According to DFT (PBE), rock-salt scandium(III) nitride (+3% biaxial strain in the (111) plane, other dimensions held) has a mean distance to the nearest neighbour of 2.304 Å, a shortest distance from N to its first shell of neighbours of 2.304 Å and a longest distance from N to its first shell of neighbours of 2.304 Å.
At the DFT (PBEsol) level, In5Sn (space group C2/m) shows a density of states within about 0.2 eV of the Fermi level of 0.467 states/eV per atom.